Computed values

hexagonal Na$_3$Sb (P6$_3$/mmc, hexagonal), (0001) surface, 14.3 Å thick film
functional: MACE-MPA-0 (machine-learned potential)
surface energy γ: 0.25 J/m2